First-principles data

* Ca3Ga2P4 (Pnnm): DFT-r2SCAN volume 22.0 Å³/atom
* cubic Zr<sub>6</sub>Pd<sub>16</sub>Si<sub>7</sub>(311) (Fm-3m): DFT-r2SCAN surface energy 1.73 J/m2